compound & case & method & remark & result \\
\hline
tetragonal PbTiO$_3$(001) film (space group P4mm) between two short-circuited SrO-terminated SrRuO$_3$(001) electrodes & 9 cation planes thick, ending in TiO2, cubic perovskite SrRuO3 strained to fit the film, abrupt single-domain model, polarity named as it started & PBEsol with a finer k-mesh on r²SCAN+rVV10 geometries & the same calculation in HSE06 missed its lab check; the film is so thin that its interfaces distort its middle; the film lost most of its polarization as it relaxed; sensitive to spin & electron SBH at the interface on the tail side of the polarization vector 0.55 eV; n-type SBH (polarization into the interface) 0.53 eV; Schottky barrier for holes Φ$_{Bp}$ (P away from the contact) 0.92 eV; φ$_{Bp}$ at the interface where P points from the film into the electrode 0.95 eV \\
a-SiO$_2$ functionalized with OH at 4.1 groups/nm² & C atom (in a molecule with no bond to the surface; bonded to 2 H, C and Ga; one of 3 alike) of intact adsorbed GaEt3, θ = 0.69 nm⁻² & r²SCAN ΔSCF on r²SCAN+rVV10 geometries & its lab check passed, but had no case like this; one small patch, and a learned potential made the glass; the surface is metastable, as it has a lower form & C 1s XPS peak position on a binding-energy scale zeroed at the adsorbate-free surface's vacuum level and calibrated with one measured line 288.19 eV \\
gaseous GaMe(SMe) & name: (methanethiolato)(methyl)gallium & ωB97X-D3(BJ) & - & net Hirshfeld charge on the Ga atom 0.30 e; Hirshfeld partial charge on the methyl (Me) ligand -0.13 e; Hirshfeld charge on the methanethiolato ligand -0.17 e; Hirshfeld spin population ρ$_{spin}$(Ga) 0.69; Hirshfeld spin on the Me ligand 0.15; Hirshfeld spin population on the methanethiolato ligand 0.16 \\
amorphous Ga$_2$O$_3$ (a-Ga$_2$O$_3$) & Ga atom (neighbours O at 1.85, 1.95, 1.97 and 2.01 Å; nearest metal Ga at 2.88 Å; 1.67 Å from the defect) with the most spin in its sphere at an O vacancy (charge +1; the missing O was bonded to 3 Ga; nearest metals Ga at 1.7 Å, Ga at 1.9 Å, Ga at 2.5 Å, Ga at 3.0 Å and Ga at 3.5 Å) & LAK on r²SCAN geometries & not checked against measurements; a learned potential made the glass; the isotropic part lacks core polarization; this form is never the stable one in HSE06 & a$_{iso}$ for ⁶⁹Ga 1373 MHz; ⁶⁹Ga hyperfine tensor eigenvalue closest to zero 1314 MHz; intermediate-magnitude ⁶⁹Ga A-tensor principal component 1317 MHz; ⁶⁹Ga hyperfine coupling A$_{zz}$ (largest-magnitude principal value) 1488 MHz \\
amorphous In-Zn-O with In:Zn = 2:1 & O atom (bonded to 1 In and 3 Zn at 1.94 to 2.25 Å), melt-quench model no. 2, without defects & HSE06 on r²SCAN geometries & such values missed their lab check; a learned potential made the glass & electric quadrupole coupling constant C_Q of the O-17 nucleus 1.99 MHz \\
isolated neutral As–Xe diatomic system & lowest-energy state found, with respect to the isolated atoms & scalar-relativistic MP2 & not checked against measurements & interatomic potential at 0.8 Å 534.3 eV; interatomic potential at 0.9 Å 332.0 eV; interatomic potential at 1 Å 214.4 eV; interatomic potential at 1.1 Å 143.5 eV; interatomic potential at 1.2 Å 98.29 eV; interatomic potential at 1.3 Å 68.09 eV \\
low-density non-crystalline InGaZnO$_4$ (mass density 4.75 g/cm³) & Ga atom (bonded to 4 O at 1.80 to 1.89 Å), melt-quench model no. 6, without defects & r²SCAN with semicore states & such values missed their lab check; a learned potential made the glass & ⁷¹Ga quadrupole coupling constant (C_Q) -23.2 MHz \\
amorphous In-Ga-Zn oxide (In:Ga:Zn = 1:3:2) & O atom (bonded to 1 In and 3 Zn at 1.93 to 2.14 Å), defect-free, quenched sample 3 & r²SCAN with semicore states & such values missed their lab check; a learned potential made the glass & electric quadrupole coupling constant C_Q of the O-17 nucleus -3.06 MHz \\